We ran r2SCAN meta-GGA on a Si dangling bond bonded back to two Si atoms and one O atom near the interface between SiO2 and Si(001), model 3 (0.7 Å into the Si from interface 2, total charge -1, reaction: Si-H + H in a bond of the channel → bare Si + H2) (remark: one path at one site in one model; the bonds that change differ from those named; more than one step, with one saddle converged; the same calculation in HSE06 missed its lab check) and found that its energy barrier from the initial state to the transition state is 1.00 eV.
When a vacant O site near the interface of the HfO2/SiO2 stack on the (110) face of Si (2.0 Å into the amorphous SiO2 from interface 3, the second interface of SiO2 with HfO2, total charge +1, reaction: H in the O vacancy → the vacancy + H on a nearby anion) is calculated with HISS (remark: one path at one site in one model; not checked against measurements), the energy barrier from the initial state to the transition state is 2.90 eV.